Compound  System  Functional  Remark  Result
amorphous InGaZnO4 (a-InGaZnO4)  Zn atom (bonded to 4 O; 3.18 Å from the defect) at interstitial H (charge +1; as a hydroxyl; nearest metals In at 2.5 Å, Ga at 2.5 Å, Zn at 2.5 Å, In at 2.5 Å and In at 3.0 Å)  r2SCAN  such values missed their lab check; a learned potential made the glass  quadrupole coupling C_Q of ⁶⁷Zn 20.2 MHz; field-gradient asymmetry η 0.36
amorphous 1:1:4 indium-gallium-zinc oxide  Zn atom (bonded to 4 O at 1.93 to 2.06 Å), defect-free, quenched sample 4  r2SCAN with semicore states  such values missed their lab check; a learned potential made the glass  quadrupole coupling C_Q of ⁶⁷Zn -20.8 MHz
amorphous In-Zn mixed oxide with a molar In-to-Zn ratio of 1:1  Zn atom (bonded to 4 O at 1.91 to 2.07 Å) (the lower in coupling of 2 such), defect-free, quenched sample 4  LAK on r2SCAN geometries  such values missed their lab check; a learned potential made the glass; the sign means little, as η is near 1  quadrupole coupling C_Q of ⁶⁷Zn 18.2 MHz
amorphous 2:1:1 indium-gallium-zinc oxide  Zn atom (bonded to 4 O; 3.96 Å from the defect) at interstitial H (charge +1; as a hydroxyl; nearest metals Zn at 2.3 Å, Ga at 2.4 Å, Zn at 2.9 Å, Zn at 3.0 Å and In at 3.0 Å)  LAK on r2SCAN geometries  such values missed their lab check; a learned potential made the glass; the structure isn't a minimum in HSE06  quadrupole coupling C_Q of ⁶⁷Zn 17.5 MHz